PBEsol predicts that LiLaO$_2$ (P2$_1$/c, No. 14) has a bulk modulus of 107 GPa. r²SCAN predicts that GdRh$_3$ (R-3m, No. 166) has a density of 11.20 g/cm³, an energy above competing phases of 5 meV/atom, a cohesive energy of 5.64 eV/atom and a states at Fermi level of 0.92 per eV per atom. r²SCAN gives the (001) face of Rb$_2$ZnBr$_4$ (P2$_1$/m, No. 11) a surface energy of 0.13 J/m2. r²SCAN gives Ba8Sr8Ca7GdMo8O47N (P1) (remark: without LO-TO splitting) a highest zone-center phonon of 943 cm-1.